Computed values

Calculations on rhombohedral HgMg₄Te₅ [#166] with PET-MAD-S 1.6 (machine-learned potential) yield a volume of 27.0 Å³/atom. With GGA-PBEsol, we obtain for tetragonal Al₄GaAs₅ [#119] a volume of 22.9 Å³/atom. With HSE06+D3(BJ), we obtain for triclinic C₈H₆N₂O₂Te₄ [#2] (P = 2 GPa) a volume of 12.3 Å³/atom. Calculations on CoAg3Cu4 [P2/m] with r²SCAN yield a volume of 13.8 Å³/atom.